DFT results

crystal & system & functional & result \\
\hline
post-reaction complex for the gas-phase ligand metathesis GaF$_3$ + Zn(C$_2$H$_5$)$_2$ → Ga(C$_2$H$_5$)F$_2$ + Zn(C$_2$H$_5$)F & spin-zero state & ωB97X-D3(BJ) & entropy at 298 K and 1 bar relative to the separated reactants -157.7 J/(mol K); F-Zn distance (additional bond between the two reactants) 1.99 Å; F-Zn Mayer bond order (additional bond between the two reactants) 0.37; total Hirshfeld charge on the first reactant's atoms -0.31 e \\
the reactant complex of the gas-phase oxidative addition Ru(tmm)(CO)2 + SiH2Cl2 → Ru(SiH2Cl)(tmm)Cl(CO)2 & singlet; tmm: trimethylenemethane & ωB97X-D3(BJ) & entropy at 298 K and 1 bar relative to the separated reactants -179.3 J/(mol K); Ru-H distance (additional bond between the two reactants) 1.65 Å; Ru-H Mayer bond order (additional bond between the two reactants) 0.50; C-Si distance (additional bond between the two reactants) 2.85 Å; C-Si Mayer bond order (additional bond between the two reactants) 0.15; total Hirshfeld charge on the first reactant's atoms 0.19 e \\
intermediate of the gas-phase ligand exchange MoCl4 + Al(N(CH3)2)3 → Mo(N(CH3)2)Cl3 + Al(N(CH3)2)2Cl & triplet state, old and new bonds both present & ωB97X-D3(BJ) & entropy at 298 K and 1 bar relative to the separated reactants -200.8 J/(mol K); Mo-N distance (additional bond between the two reactants) 2.29 Å; Mo-N Mayer bond order (additional bond between the two reactants) 0.48; total Hirshfeld charge on the first reactant's atoms -0.16 e; net spin population on the first reactant's atoms 1.94 \\
product complex of the gas-phase reaction H2O + Si(OH)3(Si(OH)3) → SiH(OH)3 + Si(OH)4 & singlet; second reactant: a molecular model of an oxygen vacancy, which is an Si-Si bond; surface modeled: silica & ωB97X-D3(BJ) & entropy at 298 K and 1 bar relative to the separated reactants -150.8 J/(mol K); total Hirshfeld charge on the first reactant's atoms -0.17 e \\